Fe4(PO4)3(OH)3 (C2/c); r2SCAN+U; Néel temperature 63 K; mean-field critical temperature 226 K; Weiss temperature θ_W -227 K